DFT results

formula  case  theory  remark  ²H quadrupolar coupling constant (C_Q) [MHz]  asymmetry parameter η of the electric field gradient tensor
amorphous form of InGaZnO₄  H atom (of a hydroxyl; nearest O at 0.969 and 2.27 Å; its O has Ga at 1.94 Å (which has 5 O), Zn at 2.25 Å (5 O), In at 2.39 Å (5 O)) at an O vacancy holding two H (charge +2; as one H on metal and a hydroxyl; the missing O was bonded to 3 In and 1 Zn; nearest metals In at 2.0 Å, In at 2.3 Å, In at 2.4 Å, Zn at 2.4 Å and Zn at 3.0 Å)  r2SCAN  such values missed their lab check, which had only other elements; a learned potential made the glass  0.291  0.03